According to r2SCAN, PbYbF6 in C2/m, monoclinic has a saturation magnetization of 0.074 T.
According to r2SCAN+U, SrLaMnO4 in Cmcm, orthorhombic has a saturation magnetization of 0.49 T and a spin polarisation P(EF) of 100 %.
According to r2SCAN, Ba3InAl2O8 in C2/m, monoclinic has a saturation magnetization of 0.055 T.
According to r2SCAN+U, Ca15NiIr4O24 in C2, monoclinic has a saturation magnetization of 0.042 T and a spin polarisation P(EF) of -100 %.
According to r2SCAN+U, PbFeMo2O8 in C2/m, monoclinic has a saturation magnetization of 0.24 T.
At the r2SCAN+U level, Rb4InU3O12 in I4/mmm, tetragonal shows a saturation magnetization of 0.037 T.
According to r2SCAN, Ca2Ni16Zn in R3m has a saturation magnetization of 0.43 T and a spin polarisation P(EF) of -68 %.
At the r2SCAN+U level, Cu2RhF6 in Pnnm shows a saturation magnetization of 0.10 T and a spin polarisation P(EF) of -100 %.
At the r2SCAN level, PdRhO4 in Fdd2, orthorhombic shows a saturation magnetization of 0.19 T and a spin polarisation P(EF) of -95 %.
At the r2SCAN+rVV10 level, C7H7Cl2CuNO in P-1 shows a saturation magnetization of 0.056 T.
At the r2SCAN level, BaSrIrO4 in I4mm shows a saturation magnetization of 0.11 T and a spin polarisation P(EF) of -70 %.
According to r2SCAN, Mn2CoRu in P4/mmm, tetragonal has a saturation magnetization of 1.69 T and a spin polarisation P(EF) of 59 %.
At the r2SCAN level, V2MoAl in P42/mmc, tetragonal shows a saturation magnetization of 0.18 T and a spin polarisation P(EF) of -39 %.
At the r2SCAN level, Ni9CuGa2 in P4/mmm, tetragonal shows a saturation magnetization of 0.35 T and a spin polarisation P(EF) of -58 %.
At the r2SCAN level, Sr2CuRhO6 in I4/m, tetragonal shows a saturation magnetization of 0.39 T and a spin polarisation P(EF) of -100 %.
According to r2SCAN, RbMnRuAs2 in I-4m2, tetragonal has a saturation magnetization of 0.27 T and a spin polarisation P(EF) of -63 %.
At the r2SCAN level, Ba5Mg3 in P4/mmm shows a saturation magnetization of 0.009 T and a spin polarisation P(EF) of 4 %.
At the r2SCAN level, Cr5Ta3N4 in P4mm, tetragonal shows a saturation magnetization of 0.14 T and a spin polarisation P(EF) of -14 %.
At the r2SCAN+rVV10 level, C18H34CoN4O14 in P-1, triclinic shows a saturation magnetization of 0.057 T.
At the r2SCAN+U level, CaMnO(AsO4) in P212121, orthorhombic shows a saturation magnetization of 0.47 T.
According to r2SCAN+U, KSr2NpCl8 in P2/m, monoclinic has a saturation magnetization of 0.12 T.
At the r2SCAN level, copper(II) aluminate (CuAl2O4) in Cm, monoclinic shows a saturation magnetization of 0.18 T and a spin polarisation P(EF) of -100 %.
According to r2SCAN, Hf2CrPt in P4/mmm, tetragonal has a saturation magnetization of 0.12 T and a spin polarisation P(EF) of -50 %.
According to r2SCAN, Zr2FeCo in P4/mmm, tetragonal has a saturation magnetization of 0.23 T and a spin polarisation P(EF) of 33 %.
At the r2SCAN level, K4PbPu3O12 in Im-3m shows a saturation magnetization of 0.22 T.
At the r2SCAN+rVV10 level, Cu2PuBr6 in P21/c, monoclinic shows a saturation magnetization of 0.18 T.
According to r2SCAN, Y2Fe3Ru in P63/mmc has a saturation magnetization of 0.78 T and a spin polarisation P(EF) of -42 %.
At the r2SCAN+U level, BaMnUO6 in P312, trigonal shows a saturation magnetization of 0.25 T.
According to r2SCAN, Sc2Mn3Ru in C2/m, monoclinic has a saturation magnetization of 0.29 T and a spin polarisation P(EF) of -20 %.
At the r2SCAN level, Ba4GaSn in P-1, triclinic shows a saturation magnetization of 0.040 T and a spin polarisation P(EF) of 46 %.
At the r2SCAN level, Fe2Rh5Sn in Pbam, orthorhombic shows a saturation magnetization of 0.96 T and a spin polarisation P(EF) of 37 %.
According to r2SCAN+U+rVV10, TlWH2Cl8 in P-1, triclinic has a saturation magnetization of 0.042 T.